Ni8Zr (space group I4/mmm) by PBEsol+SOC → net magnetization 0.20 μ_B/atom
BiNb2S6 (space group C2/m) by DFT-LDA → electronic density of states near the Fermi level (within about 0.2 eV) 0.184 states/eV per atom
Ni2Pd2CoFe5 (space group P4/mmm), (001) biaxial strain, ε = -2% by PET-OMat-S (machine-learned potential) → cell volume per atom 12.1 A^3/atom
TiZrMg2O6 (space group R3) by r2SCAN meta-GGA → a 5.175 angstrom, cell length c 13.99 angstrom, crystallographic density Dx 4.356 g/cm^3, ⟨dNN⟩ 1.970 angstrom, shortest Ti–neighbor distance in the first coordination shell 1.893 angstrom, maximum first-shell bond length around titanium 2.095 angstrom